Computed values

Compound & Symmetry & System & Method & Result \\
\hline
RuCoNiSi6 & P3m1 & +0.75% biaxial strain in the (0001) plane & PET-OMat-S (machine-learned potential) & volume per atom 13.9 Å³/atom \\
cubic KCaZrNbO$_6$ & F-43m, no. 216 & - & PBEsol & m$_e$* 0.47 m₀ \\
orthorhombic ordered Ga$_{0.5}$Al$_{0.5}$As$_{0.5}$Sb$_{0.5}$ & Pmm2, no. 25 & - & mBJ & computed E$_g$ (direct) 1.058 eV \\
rhombohedral ordered HfS$_{1.75}$Se$_{0.25}$ & R3m, no. 160 & - & BLYP & volume per atom 24.9 Å³/atom \\